Calculated properties

[DFT (PBEsol)] isolated Ir adatom on Ir(111) with in-surface Ni at a concentration of 1/4 ML (remark: the added element's arrangement is assumed): adatom–Ir bond length (shortest) at the most stable site = 2.42 Å, adatom height at the lowest-energy site, relative to the outermost atom of the clean surface = 1.76 Å, Bader charge at the most stable site = -0.10 e, size of the adatom's Hirshfeld spin moment at its lowest-energy binding site = 0.00 Bohr magnetons